Computed values

## a-In-Zn-O (cation ratio In:Zn = 1:2), Zn atom (bonded to 4 O; 3.00 Å from the defect) at an O vacancy holding two H (charge 0; as two H on metals; the missing O was bonded to 4 In; nearest metals In at 2.3 Å, In at 2.6 Å, In at 2.6 Å, In at 2.8 Å and Zn at 3.0 Å)
r2SCAN results
remark: such values missed their lab check; a learned potential made the glass
C_Q(⁶⁷Zn): 17.2 MHz
quadrupolar asymmetry parameter η_Q: 0.07

## melt-quenched amorphous InGaZnO4 (quench rate 270 K/ps), Zn atom (bonded to 6 O at 1.96 to 2.44 Å), no defects, quench #7
LAK on r2SCAN geometries results
remark: such values missed their lab check; a learned potential made the glass
C_Q(⁶⁷Zn): -19.5 MHz